Calculated properties

formula & symmetry & method & remark & result \\
\hline
Ag$_2$AuNi & R3m, No. 160 & EAM (force field) & without LO-TO splitting & highest Γ-point phonon frequency 210 cm-1 \\
Ca$_2$SrNSb & P4/mmm, No. 123 & hybrid DFT (HSE06) & - & theoretical minimum direct energy gap 0.953 eV; hole conductivity effective mass (directional harmonic mean) 0.208 m_0 \\